DFT results

* Au1 C2 Nb4 Zn1 (P-6m2): DFT-PBEsol cell volume per atom 14.4 A^3/atom
* Al1 In1 N5 Sc3 (Imm2): DFT-PBEsol ΔE_f -1.39 eV atom⁻¹
* Mg2WRh3 (P4/mmm): SOGGA lowest zone-center optical phonon frequency (negative if imaginary) 94.90 cm^-1
* N4 Ta1 V2 Zr1 (P2/m): DFT-PBEsol (remark: doubtful: the run may have ended in a false, metastable or unconverged electronic or spin state) total magnetic moment per atom 0.04 μB per atom
* Ba1 Cu1 Lu1 Se3 (Cmcm): SG4 cell volume per atom 24.1 A^3/atom
* Nb2 Ta3 Zn1 (P4/mmm): DFT-HSE06 ΔE_f 0.00 eV atom⁻¹
* Li2MgBr4 (Cmmm): TM cell volume per atom 22.6 A^3/atom
* C1 Ca2 La4 N1 Sn2 (I4/mmm): vdW-DF (remark: doubtful: the cell and its end members may not have kept one structure) excess enthalpy over a mechanical mixture of P4/mmm CaLa2SnN and P4/mmm CaLa2SnC -8.829 meV atom⁻¹
* Co2 Fe1 Pd5 (I4/mmm): DFT-PBEsol (remark: without LO-TO splitting) highest-frequency Γ mode without LO–TO splitting 246 cm^-1
* Nb1 Si1 W1 (Fmmm): PET-OMat-S (machine-learned potential) (remark: without LO-TO splitting) highest-frequency Γ mode without LO–TO splitting 445 cm^-1
* Ag2 Ga2 S1 Se1 Te2 (C2), +1% (001) biaxial strain: PBE0+SOC theoretical bandgap 1.85 eV
* Ni2PdZn3 (P4/mmm): DFT-r2SCAN density of states within about 0.2 eV of the Fermi energy 0.420 states/eV per atom, ħω_p (directional average) 5.971 eV, in-plane Drude plasma frequency 6.539 eV, c-axis Drude plasma frequency 4.632 eV, ⟨ρλ⟩ (orientational average) 9.749 10⁻¹⁶ Ω m², in-plane ρ_0 × λ (⊥ c) 7.864 10⁻¹⁶ Ω m²
* PbSi3CGe3 (R3m): DFT-PBEsol (remark: without LO-TO splitting) highest-frequency Γ mode without LO–TO splitting 729 cm^-1
* Mg2 Nb1 O6 Sc1 (R3): DFT-PBEsol bulk modulus K 164 GPa
* Mo1 S2 Se6 Ti2 W1 (Pmm2), +2% (010) biaxial strain: r2SCAN+D3(BJ) density of states within about 0.4 eV of the Fermi energy 0.502 states/eV per atom, energy difference ΔE with respect to the unstrained lattice 9.877 meV atom⁻¹, ⟨σ_∥⟩ (tension positive) 3.746 GPa
* lutetium(III) telluride (P21/m): r2SCAN+D3(BJ) (remark: doubtful: it includes the strain energy of another functional's geometry) ΔE_f -1.53 eV atom⁻¹